crystal; space group; case; method; result
orthorhombic indium monosulfide (InS); Pnnm, #58; under biaxial strain of -1% in the (100) plane; r2SCAN meta-GGA; "longest distance from S to its first shell of neighbours 2.549 Å; strain normal to the (100) plane 2.087 %"
orthorhombic Zn₇S₃Te₄; Imm2, #44; -; HSE06 hybrid DFT; longest distance from S to its first shell of neighbours 2.461 Å
monoclinic Ag₂In₂Se₃S; Pm, #6; ε_[010] = +1%, uniaxial; r2SCAN meta-GGA; "longest distance from S to its first shell of neighbours 2.504 Å; mean transverse strain -0.404 %"
monoclinic MgV₂S₆; C2/m, #12; under biaxial strain of +3% in the (001) plane; r2SCAN meta-GGA; "longest distance from S to its first shell of neighbours 2.756 Å; strain normal to the (001) plane -2.278 %"